First-principles data

We ran DFT-r2SCAN on TaZrTi₂O₈ in Cmm2, #35 and found that its net magnetization is 0.08 μB/atom.
When MnZnS₂ in Cm, #8 (-0.75% biaxial strain in the (001) plane) is calculated with DFT-PBE, the net magnetization is 0.00 μB/atom.
We ran DFT (LDA) on ScVZn₂ in P4/mmm, #123 (+3.6% shear strain between [100] and [001]) and found that its net magnetization is 0.25 μB/atom.
We ran DFT-PBE on LuYCo₈C₈ in P4̄m2, #115 and found that its net magnetization is 0.00 μB/atom.